Crystal & Functional & Remark & Rate per path of hopping along the step's foot (25 °C) [s⁻¹] & Rate per path of hopping along the step's foot (100 °C) [s⁻¹] & Rate per path of hopping along the step's foot (250 °C) [s⁻¹] & Rate per path of hopping along the step's foot (400 °C) [s⁻¹] \\
\hline
Nb adatom at a close-packed step edge on Nb(110) & transition-state theory on RPBE with PBEsol's prefactor & the same calculation in r2SCAN+rVV10 missed its lab check on barriers; the slab's magnetism may be an artefact & 2e+06 & 3.2e+07 & 7.8e+08 & 4.5e+09 \\
single Sn atom adsorbed at an A-type, square-microfaceted step of Ir(111) & transition-state theory on r²SCAN+rVV10 & this method missed its lab check on barriers & 150 & 18000 & 4.4e+06 & 9.1e+07 \\
isolated Ag adatom at the B-type step (triangular microfacet) on Mg(0001) & transition-state theory on r²SCAN+rVV10 & this method missed its lab check on barriers; the adatom is metastable, as it's lower once it enters or rearranges the surface & 6.7e+07 & 5e+08 & 4.9e+09 & 1.8e+10 \\
isolated Ag adatom at the B-type step (triangular microfacet) on Pt(111) & transition-state theory on RPBE with PBEsol's prefactor & the same calculation in r2SCAN+rVV10 missed its lab check on barriers; the program warned about an electronic state & 2.1e+08 & 1.3e+09 & 9.9e+09 & 3.1e+10 \\
Ta/Rh(100), single adatom at a close-packed step & transition-state theory on PBEsol & the same calculation in r2SCAN+rVV10 missed its lab check on barriers & 0.0028 & 3.0 & 8600 & 710000 \\
isolated Au adatom at the B-type step (triangular microfacet) on Zn(0001) & transition-state theory on RPBE with r²SCAN+rVV10's prefactor & the same calculation in r2SCAN+rVV10 missed its lab check on barriers; the adatom is metastable, as it's lower once it enters or rearranges the surface & 2.5e+06 & 3.8e+07 & 8.3e+08 & 4.6e+09 \\